| Crystal | Symmetry | Theory | Voigt-Reuss-Hill Poisson ratio ν_VRH | Longitudinal sound velocity v_l (polycrystalline) [km s⁻¹] | Polycrystalline transverse sound velocity [km s⁻¹] | Debye characteristic temperature from elastic data [K] |
|---|---|---|---|---|---|---|
| NiYScSiO6 | R3 | DFT-PBEsol | 0.315 | 7.369 | 3.832 | 593.9 |